- AlCoZnZr (space group No. 216): DFT-PBEsol polycrystalline longitudinal sound velocity 5.580 km/s, transverse elastic wave velocity in the polycrystal 2.688 km/s, Debye temperature derived from elastic moduli 369.0 K
- Ag4In (space group No. 12): DFT-PBEsol polycrystalline longitudinal sound velocity 3.692 km/s, transverse elastic wave velocity in the polycrystal 1.559 km/s, Debye temperature derived from elastic moduli 202.1 K
- Lu4Pd3PtBi4 (space group P-43m): DFT-r2SCAN polycrystalline longitudinal sound velocity 3.567 km/s, transverse elastic wave velocity in the polycrystal 1.898 km/s, Debye temperature derived from elastic moduli 218.6 K
- Ag2Lu3O4Y (space group No. 38): DFT-PBEsol polycrystalline longitudinal sound velocity 4.007 km/s, transverse elastic wave velocity in the polycrystal 2.100 km/s, Debye temperature derived from elastic moduli 272.9 K
- Ga2PdRu (space group No. 225): MACE-MPA-0 (machine-learned potential) polycrystalline longitudinal sound velocity 4.903 km/s, transverse elastic wave velocity in the polycrystal 2.225 km/s, Debye temperature derived from elastic moduli 309.0 K
- B3W2 (space group No. 44): DFT-PBEsol polycrystalline longitudinal sound velocity 6.921 km/s, transverse elastic wave velocity in the polycrystal 4.162 km/s, Debye temperature derived from elastic moduli 644.6 K
- Au3BaPt2 (space group No. 65): DFT-HSE06 polycrystalline longitudinal sound velocity 3.510 km/s, transverse elastic wave velocity in the polycrystal 1.829 km/s, Debye temperature derived from elastic moduli 220.9 K
- Cl6CsV (space group No. 216): MACE-MPA-0 (machine-learned potential) polycrystalline longitudinal sound velocity 1.103 km/s, transverse elastic wave velocity in the polycrystal 0.523 km/s, Debye temperature derived from elastic moduli 51.41 K
- KNa2P (space group Fm-3m): PET-OMat-S+D3(BJ) (machine-learned potential) polycrystalline longitudinal sound velocity 4.795 km/s, transverse elastic wave velocity in the polycrystal 2.854 km/s, Debye temperature derived from elastic moduli 335.0 K
- Ti4NiPt3Ge4 (space group P-43m): DFT-PBEsol polycrystalline longitudinal sound velocity 5.256 km/s, transverse elastic wave velocity in the polycrystal 2.736 km/s, Debye temperature derived from elastic moduli 357.1 K
- Al4AsPSb2 (space group No. 25): DFT-PBEsol polycrystalline longitudinal sound velocity 5.403 km/s, transverse elastic wave velocity in the polycrystal 2.996 km/s, Debye temperature derived from elastic moduli 338.7 K
- BeF6NaRb2 (space group No. 225): DFT-PBEsol polycrystalline longitudinal sound velocity 4.391 km/s, transverse elastic wave velocity in the polycrystal 2.355 km/s, Debye temperature derived from elastic moduli 328.0 K
- Nb6NiPt (space group No. 200): PET-OMat-S (machine-learned potential) polycrystalline longitudinal sound velocity 5.451 km/s, transverse elastic wave velocity in the polycrystal 2.867 km/s, Debye temperature derived from elastic moduli 370.6 K
- Ca3PtSr (space group No. 221): PET-OMAD-S (machine-learned potential) polycrystalline longitudinal sound velocity 3.822 km/s, transverse elastic wave velocity in the polycrystal 2.133 km/s, Debye temperature derived from elastic moduli 214.3 K
- Sr2Zn4AlInSi2 (space group C2): DFT-r2SCAN polycrystalline longitudinal sound velocity 4.989 km/s, transverse elastic wave velocity in the polycrystal 3.075 km/s, Debye temperature derived from elastic moduli 369.8 K
- AlGaV2O8 (space group C2/m): DFT-PBEsol polycrystalline longitudinal sound velocity 6.915 km/s, transverse elastic wave velocity in the polycrystal 3.978 km/s, Debye temperature derived from elastic moduli 588.8 K
- Ir2CuGa (space group Fm-3m): PET-OMat-S (machine-learned potential) polycrystalline longitudinal sound velocity 4.680 km/s, transverse elastic wave velocity in the polycrystal 2.358 km/s, Debye temperature derived from elastic moduli 329.1 K
- In2NiPd (space group No. 225): PET-OMat-S (machine-learned potential) polycrystalline longitudinal sound velocity 3.957 km/s, transverse elastic wave velocity in the polycrystal 1.780 km/s, Debye temperature derived from elastic moduli 232.8 K
- AlAsGa2InSb3 (space group No. 38): DFT-PBEsol polycrystalline longitudinal sound velocity 4.134 km/s, transverse elastic wave velocity in the polycrystal 2.306 km/s, Debye temperature derived from elastic moduli 249.9 K
- AgBr6Cs2P (space group No. 225): SevenNet-l3i5 (machine-learned potential) polycrystalline longitudinal sound velocity 2.878 km/s, transverse elastic wave velocity in the polycrystal 1.453 km/s, Debye temperature derived from elastic moduli 151.2 K
- As4CdMgSi2 (space group No. 82): DFT-PBEsol polycrystalline longitudinal sound velocity 4.909 km/s, transverse elastic wave velocity in the polycrystal 2.611 km/s, Debye temperature derived from elastic moduli 302.9 K
- Mg2ZnCd3Se6 (space group P1): DFT-r2SCAN polycrystalline longitudinal sound velocity 3.987 km/s, transverse elastic wave velocity in the polycrystal 1.911 km/s, Debye temperature derived from elastic moduli 213.5 K
- Al4CaCd (space group No. 216): PET-OMAD-S (machine-learned potential) polycrystalline longitudinal sound velocity 4.533 km/s, transverse elastic wave velocity in the polycrystal 1.801 km/s, Debye temperature derived from elastic moduli 223.7 K
- Ca2Al4SeS7 (space group Pm): DFT-PBEsol polycrystalline longitudinal sound velocity 5.329 km/s, transverse elastic wave velocity in the polycrystal 3.046 km/s, Debye temperature derived from elastic moduli 361.7 K
- Al3PAsSb (space group C2221): DFT-PBEsol polycrystalline longitudinal sound velocity 5.760 km/s, transverse elastic wave velocity in the polycrystal 3.219 km/s, Debye temperature derived from elastic moduli 370.3 K
- BCo3Hf (space group No. 221): DFT (LDA) polycrystalline longitudinal sound velocity 6.050 km/s, transverse elastic wave velocity in the polycrystal 3.235 km/s, Debye temperature derived from elastic moduli 487.2 K
- ClI5SnZr (space group No. 1): DFT-r2SCAN polycrystalline longitudinal sound velocity 2.234 km/s, transverse elastic wave velocity in the polycrystal 1.294 km/s, Debye temperature derived from elastic moduli 124.9 K
- As3BeGe2MgP (space group No. 1): DFT-PBEsol polycrystalline longitudinal sound velocity 5.252 km/s, transverse elastic wave velocity in the polycrystal 2.938 km/s, Debye temperature derived from elastic moduli 350.9 K
- RbK3Br4F4 (space group Amm2): DFT-HSE06 polycrystalline longitudinal sound velocity 2.960 km/s, transverse elastic wave velocity in the polycrystal 1.386 km/s, Debye temperature derived from elastic moduli 157.8 K
- Al2NY6 (space group No. 225): PET-OMAD-S (machine-learned potential) polycrystalline longitudinal sound velocity 5.053 km/s, transverse elastic wave velocity in the polycrystal 2.993 km/s, Debye temperature derived from elastic moduli 342.8 K
- O6PdPtSr2 (space group No. 149): DFT-PBEsol polycrystalline longitudinal sound velocity 4.938 km/s, transverse elastic wave velocity in the polycrystal 2.579 km/s, Debye temperature derived from elastic moduli 347.8 K
- Ag2Cu2MgSc (space group No. 44): DFT-PBEsol polycrystalline longitudinal sound velocity 4.865 km/s, transverse elastic wave velocity in the polycrystal 2.552 km/s, Debye temperature derived from elastic moduli 334.8 K